DFT results

Crystal & Symmetry & Case & Functional & Remark & Formation energy per atom [eV atom⁻¹] \\
\hline
HfTiC2 & P-6m2 & - & MACE-MPA-0 (machine-learned potential) & doubtful: it relaxed to a cell whose proportions differ from the given one's by over 8% & -0.77 \\
CuAlSb$_2$P$_2$ & C2 & - & MACE-MPA-0 (machine-learned potential) & - & 0.03 \\
BaPbS$_2$ & R$\bar{3}$m & - & SevenNet-0 (machine-learned potential) & - & -1.34 \\
TiHf$_2$O$_6$ & C222 & - & GGA-PBEsol & doubtful & -3.20 \\
ZrTaTi2Si4 & Pmm2 & - & GGA-PBE & doubtful: it includes the strain energy of another functional's geometry & -0.43 \\
AuVTe2 & P-3m1 & - & PET-OMat-S (machine-learned potential) & not the ground state & -0.12 \\
Sn$_4$S$_3$Se$_5$ & Cm & Cm order with 33% unlike pairs & DFT-LDA & doubtful: it includes the strain energy of another functional's geometry & -0.41 \\
CoAlCu$_2$ & P4mm & - & RPBE & doubtful: it includes the strain energy of another functional's geometry & -0.08 \\